Calculated properties

| Formula | Symmetry | Method | Bulk modulus [GPa] |
|---|---|---|---|
| Cs2Sn2Te5S | P1 | PET-OMat-S (machine-learned potential) | 9 |
| Ba<sub>2</sub>LiAuO<sub>4</sub> | P4/mmm, no. 123 | DFT-PBEsol | 87 |